Calculated properties

Task: estimate the HSE06 at r2SCAN's lattice result for Si on Ga's site next to a vacancy of Ga in wurtzite GaN (space group P63mc) (charge -2, C1 symmetry) (remark: the defect has a further local mode, which wasn't calculated).
Answer: defect bond length d_Si-N (shortest) 1.688 Å